Computed values

Formula & Space group & Case & Theory & Remark & Result & observed \\
\hline
La$_5$OSn$_3$ & Fmmm & S$_\text{O}$ defect, 1 of 4 replaced & DFT (PBEsol) & - & substitutional energy 3.0 eV & - \\
ordered InP$_{0.4}$As$_{0.2}$Sb$_{0.4}$ & Imm2 & - & DFT (PBEsol) & - & shear modulus (VRH average) 25.55 GPa; Young's modulus (Voigt–Reuss–Hill average) 66.02 GPa; Poisson's ratio (Voigt–Reuss–Hill average) 0.292; Vickers hardness (empirical model) 3.857 GPa; longitudinal sound velocity v$_l$ (polycrystalline) 4.013 km s⁻¹; speed of sound (shear waves, polycrystal) 2.175 km s⁻¹ & - \\
Zr3Ga3Al & C2/m & - & DFT (r2SCAN) & - & mean atomic volume 19 Å³/atom & - \\
ClO$_3$Tl & R3m & (11$\bar{2}$0)-oriented surface, 11.9 Å thick layer & DFT (PBEsol) & - & valence band maximum below the vacuum level 6.8 eV & - \\
B$_2$Hf$_2$Mn & P4/mbm & - & DFT (r2SCAN) & without LO-TO splitting & maximum zone-center phonon frequency (no LO-TO splitting) 707 1/cm & - \\
Ge$_4$HfMo$_{11}$ & Immm & closely spaced impurity pair & DFT (r2SCAN) & doubtful & energy of the pair relative to the two isolated defects 0.413 eV & - \\
TaNi2Te3 & P21/m & - & r2SCAN+rVV10 & - & formation energy from the elements -0.4 eV per atom & - \\
In$_3$SSe$_2$ & C2/m & Si$_\text{In}$ defect (site 3 of 3), 1 of 18 replaced & rVV10 & - & calculated electronic gap between occupied and empty levels 0.000 eV & - \\
AlBaGaS$_4$ & P4/nbm & neutral Ga$_\text{i}$ defect, 28-atom supercell, elemental reference states & DFT (r2SCAN) & - & E$_f$ 2.1 eV & - \\
Au$_3$Co$_4$NaO$_8$ & Imm2 & - & hybrid DFT (HSE06) & - & calculated band gap E$_g$ 1.4 eV & - \\
C$_2$Fe$_5$V & P2$_1$ & - & DFT (r2SCAN) & doubtful & formation energy from the elements 0.0 eV per atom & - \\
Ag$_2$LiNbSe$_4$ & P$\bar{4}$2m & neutral Se$_\text{Nb}$ defect, supercell of 32 atoms & DFT (r2SCAN) & - & average outward displacement of the defect's nearest neighbors 0.098 Å; largest atomic shift in the host crystal 0.100 Å & - \\
LaMoO4 & C2/c & (010) surface, 17.2 Å film & DFT (r2SCAN) & - & valence band maximum below the vacuum level 3.6 eV & - \\
AlBaZn$_2$ & R$\bar{3}$m & neutral Zn$_\text{Al}$ defect, 32-atom supercell, elemental reference states & r2SCAN+rVV10+SOC & doubtful: it includes the strain energy of another functional's geometry & E$_f$ 0.0 eV & - \\
Ni3Fe & P4/nmm & (100) surface, 3.7 Å film & r2SCAN+rVV10 & - & magnetic moment per atom 1.4 Bohr magnetons per atom & - \\
N$_3$Ti$_2$Zr & C2/m & - & DFT (r2SCAN) & - & formation energy from the elements -1.9 eV per atom & - \\
Ag$_8$Cu & P$\bar{1}$ & (001)-oriented surface, 18.3 Å thick layer & vdW-DF3-opt1 & - & workfunction 4.4 eV & - \\
BaAgO2 & P4/mmm & neutral Ag vacancy, 32-atom cell, from the pure elements & mBEEF & doubtful: it includes the strain energy of another functional's geometry & E$_f$ 0.5 eV & - \\
AsCuGeS & R3m & P$_\text{As}$ defect, 25% P substitution & r2SCAN+D3(BJ)+SOC & - & density of states within about 0.4 eV of the Fermi energy 0.089 states/eV per atom & - \\
Pd5Cu4 & I4/mmm & (101) surface, 13.4 Å film & HSE03 & - & workfunction 4.9 eV & - \\
Ta2O5 & Cmmm & Bi substituting for Ta, 12.5% Bi & HISS+SOC & - & calculated largest E$_g$ near the Fermi energy 3.879 eV; calculated electronic gap between occupied and empty levels 3.879 eV & Ta2O5 (phase not stated): band gap 4.0 eV (n-type) \\
Ta14SiGe & Cmmm & - & DFT (PBEsol) & - & formation energy from the elements 0.0 eV per atom & - \\
BaBi$_2$Mg & P4/nmm & - & DFT (r2SCAN) & - & unit-cell edge length a 4.686 Å; lattice parameter c 12.62 Å; density ρ 6.946 g/cc; average nearest-neighbor distance ⟨d$_{NN}$⟩ 3.228 Å; average distance from Ba to its 12 nearest neighbors 3.859 Å & - \\
AsBa$_2$H$_2$Mg$_2$P & P31m & - & GLLB-SC & - & electron effective mass 0.42 m_0 & - \\